Calculated properties

## (210) BaPbNbVO6 surface (No. 216)
r2SCAN results
E_surf: 1.11 J/m2

## GaSbTe (R-3m)
r2SCAN+D4 results
mass per unit volume: 5.43 g/cm^3

## rubidium thorium selenide Rb12Th6Se19 (No. 1)
r2SCAN+rVV10 results
V/N: 34.1 Å³/atom

## barium yttrium beryllium arsenide BaY2Be2As4 (No. 166)
HSE06 results
calculated minimum direct energy gap: 1.10 eV